Simulation summary

When AsH3 loss from the weakly bound gas-phase complex SnF4(AsH3)⁻ to give SnF4⁻ is calculated with ωB97M-V//ωB97X-D3(BJ) (remark: not checked against measurements), the dissociation energy at 0 K is 0.18 eV.
We ran ωB97M-V//ωB97X-D3(BJ) on the Cd + I⁺ dissociation channel of gas-phase CdI⁺ (remark: not checked against measurements) and found that its dissociation energy at 0 K is 3.28 eV.
When the gas-phase dissociation C3F8⁻ (much stretched) → i-C3F7 + F⁻ (parent molecule: octafluoropropane) is calculated with ωB97M-V//ωB97X-D3(BJ) (remark: not checked against measurements; the ion is at best metastable), the dissociation energy at 0 K is 1.54 eV.
We ran ωB97M-V//ωB97X-D3(BJ) on the gas-phase dissociation Mo(vinyl)F5⁻ → MoF5 + C2H3⁻ (remark: not checked against measurements) and found that its dissociation energy at 0 K is 4.39 eV.